Ge [Fd-3m, cubic], interstitial palladium atom at a 90° Shockley partial dislocation, Burgers vector 1/6⟨112⟩, line along ⟨110⟩, glide plane (111), core structure: glide set, with the double-period reconstruction, one defect per 16.1 Å of line by DFT-r2SCAN → d_NN(Pd) at the dislocation core, q = 0 2.47 Å, net atomic charge of Pd at the dislocation core from Löwdin population analysis, charge state 0 0.33 e, distance r from the core center, most stable site, charge state 0 1.7 Å, ΔV/V (Voronoi) of its most favorable site in the clean core (q = 0) 2.1 %